Calculated properties

With PBEsol ΔSCF on r²SCAN+rVV10 geometries, we obtain for a C atom (bonded to 2 H and 2 C; C-C 1.51 to 1.52 Å) of intact adsorbed BuNH2 on uncovered (110) face of molybdenum (coverage 0.89 per nm²) (remark: not checked against measurements) a core-level C 1s binding-energy shift (relative to C bonded to 2 H and 2 C in gaseous BuNH2, 1.52 and 1.53 Å from its heavy neighbours, after adding the adsorbate-free surface's work function) of -0.75 eV.
Calculations on an O atom (neighbours Zn at 1.95 Å (which has 4 O), Zn at 1.97 Å (5 O), Zn at 1.98 Å (3 O), In at 2.21 Å (4 O); 2.68 Å from the defect) at interstitial H (charge -1; as H on metal; nearest metals Zn at 1.6 Å, In at 2.0 Å, Zn at 2.8 Å, Zn at 3.5 Å and Zn at 3.6 Å) in amorphous mixed oxide of indium, gallium and zinc in the atomic proportions 2:1:2 with DFT-r2SCAN (remark: not checked against measurements; a learned potential made the glass; usually not the lowest form at this charge; without the cell's charged background, about 0.2 eV higher per unit of positive charge; with the core hole its sign may differ) yield an initial-state O 1s binding-energy shift (relative to its element's mean in the defect-free film) of -0.70 eV and an initial-state O 1s binding-energy shift (relative to the same atom without the defect) of -0.62 eV.
Calculations on the band of the antisymmetric stretch of H bonded to two Si (one mode per cell) at the reacting site after the step SiH2CH3* → SiH* + CH4(g) (at two bonded surface atoms (Si-SiH2CH3 and Si-H)) on otherwise hydrogen-terminated Si(110) surface (1.3 nm² cell) with DFT-PBEsol (remark: not checked against measurements; the product may have lower forms) yield an infrared intensity (per cell, field normal to the surface) of 45 km/mol.
With RPBE + defect scattering theory, we obtain for a nitrogen interstitial defect ($\mathrm{N_{i}}$) in ruthenium aluminide (RuAl) (space group Pm-3m) (remark: not checked against measurements) a residual resistivity in the dilute limit of 3.94 μΩ cm per at.%.
Calculations on adsorbed H$_2$ on an unsupported WSe$_2$ monolayer (coverage 0.66 per nm², intact) with r²SCAN+rVV10 yield a net Bader charge on the adsorbate of -0.01 e and a vacuum level shift on adsorption of -0.01 eV.
Calculations on the dissociation of AlCl2(OH)⁻ into AlCl(OH) and Cl⁻ in the gas phase with ωB97M-V//ωB97X-D3(BJ) (remark: not checked against measurements) yield a dissociation energy at 0 K of 2.30 eV.
With HSE06 (relaxed in HSE06), we obtain for N on O's site in amorphous In-Ga-Zn oxide (In:Ga:Zn = 2:1:1) (at an O site originally bonded to Ga at 1.84 Å, Zn at 1.86 Å, In at 2.14 Å) (remark: a learned potential made the glass; not checked against measurements, and a related check on crystals missed; one site in one model) a reaction energy of filling the O vacancy (negative if favourable) (from ½N2, charge 0 when empty and -1 when filled, Fermi level at the conduction band minimum) of 0.26 eV and a reaction energy of filling the O vacancy (negative if favourable) (from ½N2, charge +2 when empty and -1 when filled, Fermi level at the conduction band minimum) of 0.64 eV.
Calculations on one N atom replacing one O atom in amorphous In-Ga-Zn oxide (In:Ga:Zn atomic ratio 2:2:1) (at an O site originally bonded to Ga at 1.85 Å, Ga at 1.86 Å, In at 2.25 Å, Fermi level at the conduction band minimum, against ½N2 and ½O2) with DFT-r2SCAN (remark: a learned potential made the glass; not checked against measurements, and a related check on crystals missed; a single hole may be bound too weakly; one site in one model) yield a formation energy (charge 0) of 4.59 eV.
Calculations on an O atom (neighbours Zn at 1.99 Å (which has 4 O), Zn at 2.12 Å (4 O), In at 2.13 Å (3 O), In at 2.19 Å (5 O); 2.62 Å from the defect) at an O vacancy (charge +1; the missing O was bonded to 3 In and 1 Ga; nearest metals In at 2.3 Å, Ga at 2.3 Å, In at 2.4 Å, In at 2.5 Å and In at 3.6 Å) in low-density amorphous InGaZnO$_4$ (4.75 g/cm³) with DFT-r2SCAN (remark: not checked against measurements; a learned potential made the glass; this form is never the stable one in HSE06) yield an isotropic ¹⁷O hyperfine coupling of -36.7 MHz, a principal ¹⁷O hyperfine value (smallest in size) of -26.7 MHz, a principal ¹⁷O hyperfine value (middle in size) of -26.8 MHz and a principal ¹⁷O hyperfine value (largest in size) of -56.5 MHz.
With PBEsol on r²SCAN+rVV10 geometries, we obtain for a substrate-free ZrO$_2$ film 5 cation layers thick, cut parallel to the (101) plane of the tetragonal P42/nmc crystal (indexed on a 3.6 × 3.6 × 5.2 Å cell, with 1 H2O taken up on each face per 45 Å² cell) (remark: not checked against measurements; sensitive to the arrangement of H) a magnitude of the difference between its faces' vacuum levels of 0.00 eV.
Calculations on the aqueous cleavage of the B-N bond of B(NH2)(OH)-NHB(NH2)2 (a cluster model of boron nitride) by acid hydrolysis with H3O⁺ (3 further explicit waters, etchant at 1 mol/L, an alternative to the lowest path found, associative path) with r²SCAN-D4/SMD//B3LYP-D4 (remark: this method missed its lab check) yield a Gibbs energy barrier at 25 °C (largest rise from the reactants or any minimum reached first) of 38.5 kJ/mol.
With PBEsol ΔSCF on r²SCAN+rVV10 geometries, we obtain for a C atom (bonded to 3 H and N; one of 3 alike) of intact adsorbed NMe3 on bare Cu(111) (coverage 1.14 per nm²) (remark: its lab check passed, but had no case like this) a core-level C 1s binding energy (from the Fermi level, calibrated to one measured line) of 285.58 eV.
Calculations on wurtzite Al$_{0.75}$Sc$_{0.25}$N alloyed with La at 8.33% of the cation sites (stress-free, one quasi-random Al32Sc12La4N48 cell, lowest unconstrained path found for polarization reversal in 48 formula units) with HSE06 on r²SCAN+rVV10 geometries (remark: not checked against measurements) yield a switching barrier of 55.8 meV per formula unit.
With r²SCAN-D4//ωB97X-D3(BJ), we obtain for gaseous Mn(CO)3 (name: tricarbonylmanganese) (remark: not checked against measurements; the double hybrid and the other functionals disagree; a ground state's spin is unsure) an anion vertical detachment energy of 1.93 eV.
Calculations on Cl on the Si site at the Si-terminated CoSi$_2$(111)/Si-terminated 3C-SiC(111) coincidence interface (one solute atom per 1.10 nm², matched at 9:13 surface cells, rotated by 13.9°, SiC strained by 1.5% and 1.5%) with RPBE (remark: not checked against measurements; an idealized interface, with no sites tried inside the SiC) yield a segregation energy from a substitutional site in bulk CoSi2 (negative if bound) (most stable site) of -1.43 eV.
Calculations on the reaction Ru(tmm)(CO)3 → Ru(tmm)(CO)2* + CO (Ru(tmm)(CO)3 = tricarbonyl(trimethylenemethane)ruthenium) at a full inhibitor layer of trimethoxy(propyl)silane (bound by Si(nPr)(OMe)3 + H* → SiC5H13O2* + CH4O; 1.6 per nm²), less one molecule per cell, on amorphous Ta2O5 with 4.7 OH per nm² (1.27 nm² cell, gas at 10 Pa) with transition-state theory on rev-vdW-DF2//r²SCAN+rVV10 (remark: not checked against measurements; an unconfirmed saddle; one patch of a glass that a learned potential made; the slab has a lower form; with estimated vibrations) yield a log10 of the net rate per site in s⁻¹, ignoring competing reactions (150 °C) of -13.8, a log10 of the net rate per site in s⁻¹, ignoring competing reactions (250 °C) of -11.3 and a log10 of the net rate per site in s⁻¹, ignoring competing reactions (350 °C) of -9.6.